DFT results

With r²SCAN+rVV10, we obtain for an adjacent Nb-on-Mo and O-on-Te substitution pair in suspended monolayer 2H-MoTe2 a most stable charge with Fermi level in mid gap of -1 e.
With HSE06-D3(BJ)//r²SCAN+rVV10, we obtain for the reaction O-H* + Si2Cl6 → O-Si(SiCl3)Cl2* + HCl (first ligand exchange; SiCl3 = trichlorosilyl) on hydroxylated anatase TiO2(001), with 4.7 terminal OH per nm² (1.28 nm² cell) (remark: not checked against measurements; a more strongly bound state lies off this path) an adsorption energy before reaction (negative if bound) of -0.80 eV.